DFT results

Compound; Symmetry; Case; Method; Principal component of A(¹⁴N) with the smallest absolute value [MHz]; Principal component of A(¹⁴N) with the second-largest magnitude [MHz]; Largest-magnitude principal value of the ¹⁴N hyperfine tensor [MHz]; Core-polarization contribution to the ¹⁴N isotropic hyperfine coupling constant [MHz]
wurtzite AlN; P63mc; Li on Al's site next to Ti on Al's site, charge 0, spin 1/2, about Cs symmetry, nucleus: N with 3 Al at 1.82 to 1.84 Å and 1 Li at 1.94 Å, 3.33 Å from the atom with the most spin, mean of 2 alike; HSE; 1.21; 1.22; 7.07; -1.81